Simulation summary

LDA (VWN) run on HfVO₄ (P4/mmm) finished: N(E) within ~0.2 eV of E_F = 0.428 states/eV per atom, near-E_F spin polarization = 100 %, max. atomic spin moment m_s = 1.005 Bohr magnetons
vdW-DF-C09 run on Mo3Ir (Pm-3n) finished: N(E) within ~0.2 eV of E_F = 1.169 states/eV per atom